Compound & Symmetry & Case & Method & Remark & Ionization potential (IP) [eV] \\
\hline
PtMnF$_6$ & R$\bar{3}$ & (0001) surface plane, outermost layer half a layer of Mn, subsurface 3 F, from the bulk band edges & HSE06 hybrid DFT & - & 9.4 \\
C$_{16}$H$_{26}$Cu$_2$N$_4$O$_{12}$ & P$\bar{1}$ & (10$\bar{1}$) surface plane, outermost layer H (out of CH$_3$O$_2$), subsurface H (out of H$_2$O), CH (out of CH$_2$O), H, C, H, 2 H, H, O, HO (out of CH$_2$O), C, HO (out of H$_2$O), C$_3$N, CH$_2$O$_2$ (out of CH$_3$O$_2$) and O, from the bulk band edges & HSE06 hybrid DFT & - & 6.4 \\
Zn$_2$MgS$_3$ & Imm2 & (100) surface plane, outermost layer Zn2MgS3, subsurface Zn2MgS3, from the bulk band edges & r2SCAN meta-GGA & - & 6.4 \\
IrCaSr$_3$O$_6$ & R$\bar{3}$c & (11$\bar{2}$0) surface plane, outermost layer 2 Sr, subsurface 2 O, from the bulk band edges & r2SCAN meta-GGA & - & 2.4 \\
Be$_2$CaAs$_2$ & P$\bar{3}$m1 & (10$\bar{1}$2) surface plane, outermost layer As, subsurface Be, from the bulk band edges & r2SCAN meta-GGA & - & 4.3 \\
MgCu$_2$SiTe$_4$ & I$\bar{4}$2m & (101) surface plane, outermost layer half a layer of Mg, subsurface Te, from the bulk band edges & r²SCAN+rVV10 & - & 5.1 \\
CdSiN$_2$ & I$\bar{4}$2d & (102) surface plane, outermost layer N, subsurface Cd$_2$Si$_2$N$_2$, from the bulk band edges & r2SCAN meta-GGA & - & 6.0 \\
YScN2 & R-3m & (10-17) surface, ending in half a plane of Sc over N, from the bulk band edges & r2SCAN meta-GGA & - & 2.9 \\
Ga$_4$HgP$_4$Se & R3m & (11$\bar{2}$0) surface plane, outermost layer Ga4HgP4Se, subsurface Ga4HgP4Se, from the bulk band edges & r2SCAN meta-GGA & - & 5.2 \\
NiMg$_2$O$_3$ & C2/m & (10$\bar{1}$) surface plane, outermost layer NiMg2O3, subsurface NiMg2O3, from the bulk band edges & r²SCAN+U & - & 5.1 \\
C9H9ClCuN5 & P-1 & (011) surface, ending in H over H and CH, from the bulk band edges & HSE06 hybrid DFT & - & 6.5 \\
BiAg$_5$O$_4$ & P2$_1$/c & (001) surface plane, outermost layer Ag, subsurface O, from the bulk band edges & r2SCAN meta-GGA & - & 5.1 \\
IrSr$_3$LiO$_6$ & C2/c & (010) surface plane, outermost layer 2 Sr, subsurface 2 O, from the bulk band edges & HSE06 hybrid DFT & - & 3.3 \\
MoSeS & P$\bar{3}$m1 & (0001) surface plane, outermost layer Se, subsurface Mo, from the bulk band edges & HSE06 hybrid DFT & - & 5.0 \\
Ru$_2$Y$_2$O$_7$ pyrochlore & - & (311) surface plane, outermost layer Y (out of Y$_3$Ru), subsurface 1.5 O (out of 2 O), O, 2 O and YRu$_3$O$_2$, from the bulk band edges & r2SCAN meta-GGA & - & 3.5 \\
B2AsP & I-42d & (110) surface, ending in B2AsP over B2AsP, from the bulk band edges & HSE06 hybrid DFT & - & 5.7 \\
ErAsTe & Pnma & (101) surface plane, outermost layer ErTe, subsurface Te, from the bulk band edges & HSE06 hybrid DFT & 4f levels left out & 4.3 \\
NdKGeS$_4$ & P2$_1$ & (10$\bar{4}$) surface plane, outermost layer K (out of K$_2$Nd$_2$Ge$_2$), subsurface S, half a layer of K$_2$Nd$_2$Ge$_2$, 3 S, S, 3 S, KNd$_2$Ge$_2$ (out of K$_2$Nd$_2$Ge$_2$) and 3 S, from the bulk band edges & r²SCAN+rVV10 & 4f levels left out & 4.3 \\
Rb3Sc2Cl9 & R-3c & (10-11) surface, ending in Cl (out of RbCl3) over RbCl2 (out of RbCl3), Sc, Cl, RbCl, Cl, Sc, RbCl3, RbCl3 and Sc, from the bulk band edges & HSE06 hybrid DFT & - & 8.4 \\
Zn$_7$CaO$_8$ & P3m1 & (10$\bar{1}$0) surface plane, outermost layer CaZnO$_2$, subsurface Zn$_2$O$_2$, from the bulk band edges & HSE06 hybrid DFT & - & 5.0 \\
Zn$_2$Cd$_2$TeSe$_3$ & C2 & (11$\bar{1}$) surface plane, outermost layer ZnSe, subsurface CdSe, from the bulk band edges & HSE06 hybrid DFT & - & 6.0 \\
VTiLa$_2$O$_6$ & P2$_1$/c & (010) surface plane, outermost layer O, subsurface O and La, from the bulk band edges & HSE06 hybrid DFT & - & 3.9 \\
Ca$_3$BN$_3$ & P4/mmm & (210) surface plane, outermost layer half a layer of Ca$_2$N, subsurface CaBN$_2$, from the bulk band edges & r2SCAN meta-GGA & - & 2.2 \\
La$_2$(HPO$_3$)$_3$·H$_2$O & C2/c & (100) surface plane, outermost layer HO, subsurface H, from the bulk band edges & r2SCAN meta-GGA & - & 7.8 \\